First-principles data

hexagonal CaHSCl [P63mc], on the lattice of SrHSCl; DFT-PBEsol; mean electronic relative permittivity: 2.842; long-wavelength refractive index (mean over directions): 1.686; birefringence (extraordinary less ordinary index): -0.138